* TiC [Fm-3m], dissolved Fe, rich limits set by the pure elements or spontaneous vacancies, ignoring other compounds: RPBE on r2SCAN geometries (remark: the same calculation in r2SCAN missed its lab check; this route is in doubt) equilibrium activation energy Q for diffusion via Ti vacancies in the Ti-rich limit, measured from its lowest-energy site 9.10 eV, equilibrium activation energy for diffusion by the C vacancy mechanism, relative to its most stable site (Ti-rich limit) 3.44 eV, equilibrium activation energy for diffusion by the Ti vacancy mechanism, relative to its most stable site (C-rich limit) 8.60 eV, equilibrium activation energy Q for diffusion via C vacancies in the C-rich limit, measured from its lowest-energy site 4.94 eV
* Mo(110), with half a layer of O in threefold hollows (2×1), band of the in-plane vibration of H bonded to three Mo (the lower in wavenumber of 2 such; one mode per cell) at the reacting site after the step H2O → OH* + H* (H2O dissociates at a bond to H), 1.1 nm² cell: rev-vdW-DF2 (remark: such values missed their lab check in r2SCAN+rVV10; the product may have lower forms) harmonic vibrational frequency 589 cm^-1
* amorphous multicomponent oxide with In, Ga and Zn cations in a mole ratio of 1:4:1, O atom (bonded to 3 Ga at 1.84 to 1.98 Å), defect-free, quenched sample 5: LAK on r2SCAN geometries (remark: such values missed their lab check; a learned potential made the glass) electric quadrupole coupling constant C_Q of the O-17 nucleus 4.95 MHz
* gas-phase dissociative electron attachment e⁻ + W(CO)4(NCMe) → W(CO)3(NCMe)⁻ (rearranged) + CO, NCMe: acetonitrile: ωB97M-V//ωB97X-D3(BJ) (remark: not checked against measurements) 0 K thermochemical limit for the reaction -0.24 eV
* reaction of SiBr<sub>2</sub>(OH)<sub>2</sub> with H<sub>2</sub>O to form SiBr(OH)<sub>3</sub> and HBr in the gas phase: ωB97M-V//ωB97X-D3(BJ) (remark: this method missed its lab check on activation energies; part of the path wasn't followed, so the barrier may be higher) activation enthalpy ΔH‡ at 298 K for the singlet pathway from isolated reactants 43.9 kJ mol⁻¹
* surface reaction Mo(NH<sub>3</sub>)I<sub>2</sub>(ads) → Mo(NH<sub>2</sub>)I<sub>2</sub>(ads) + H(ads) on the Mo/N-terminated (001) plane of β-Mo<sub>2</sub>N: harmonic transition-state theory on r2SCAN+rVV10//rev-vdW-DF2 (remark: the same calculation in rev-vdW-DF2 missed its lab check on barriers; the barrier may be too low, as DFT didn't follow the whole path) base-10 logarithm of the forward reaction rate constant in s⁻¹ at 200 °C 2.8, base-10 logarithm of the forward reaction rate constant in s⁻¹ at 300 °C 4.5, base-10 logarithm of the forward reaction rate constant in s⁻¹ at 400 °C 5.8
* an O vacancy with added H near the interface of amorphous Al2O3 on amorphous SiO2, 0.5 Å into the amorphous SiO2 from interface 1: r²SCAN (remark: one site in one model; an unsure charge correction; not checked against measurements) E<sub>b</sub>(H) at constant q = +1 (vs. free H atom, E<sub>b</sub> > 0 means bound) 4.59 eV, energy released on binding a free H atom, with the Fermi level at mid-gap of amorphous Al<sub>2</sub>O<sub>3</sub> 3.10 eV
* interstitial oxygen near the interface between amorphous Al<sub>2</sub>O<sub>3</sub> and monolayer MoS<sub>2</sub>, 2.1 Å into the amorphous Al2O3 from interface 1, bonded to 1 Al + 1 O at charge +2, bonded to 2 Al + 1 H at charge -2: HSE06+D3(BJ) (remark: one site in one model; a metastable level; the defect moves or rebonds away from this site; this method missed its lab check) trap energy E<sub>T</sub> − E<sub>V</sub> for the -1/-2 transition, with respect to the a-Al<sub>2</sub>O<sub>3</sub> valence band 1.20 eV, trap depth below the conduction band of amorphous Al<sub>2</sub>O<sub>3</sub>, -1/-2 transition 4.24 eV
* C<sub>2</sub>H<sub>4</sub>* → 2 CH<sub>2</sub>* on Si-terminated NiSi<sub>2</sub>(111) with 15.6 nm⁻² of preadsorbed Si, 1.15 nm² cell: optB88-vdW//rev-vdW-DF2 (remark: the same calculation in rev-vdW-DF2 missed its lab check on clean surfaces' barriers; the surface itself rearranges; an adsorbed state may be short-lived; the products may have a lower form, or attract) reverse E<sub>a</sub> relative to isolated adsorbed products 1.56 eV
* perovskite SrTiO<sub>3</sub> with 1 Sr replaced by Bi and 1 Ti by Sc in a supercell of 8 formula units, one quasi-random cell, stress-free, space group R3: r2SCAN+rVV10 (remark: not checked against measurements) mean strontium–ligand distance 2.709 angstrom, minimum Sr bond distance d<sub>min</sub> 2.535 angstrom, effective number of nearest neighbors around Sr 10.3, largest Sr displacement magnitude u<sub>max</sub> from ideal positions 0.16 angstrom, mean bismuth–ligand distance 2.391 angstrom, minimum Bi bond distance d<sub>min</sub> 2.284 angstrom
* the reaction Al(N(CH3)2)3* + RuF5* → Al(N(CH3)2)3F* + RuF4* on Al/Ru-terminated RuAl(110): rev-vdW-DF2 (remark: this method puts whole depositions too far uphill) energy change of the surface reaction, each species adsorbed on its own -1.39 eV
* amorphous multicomponent oxide with In, Ga and Zn cations in a mole ratio of 1:3:6, O atom (neighbours Ga at 1.90 Å (which has 4 O), Zn at 2.02 Å (4 O), In at 2.10 Å (5 O), Zn at 2.41 Å (5 O); 2.47 Å from the defect) at an O vacancy (charge 0; the missing O was bonded to 1 In, 1 Ga and 2 Zn; nearest metals Zn at 1.6 Å, Zn at 1.7 Å, In at 2.2 Å, Ga at 2.4 Å and Zn at 2.8 Å): LAK on r2SCAN geometries (remark: such values missed their lab check; a learned potential made the glass) electric quadrupole coupling constant C_Q of the O-17 nucleus 4.37 MHz, η<sub>Q</sub> 0.42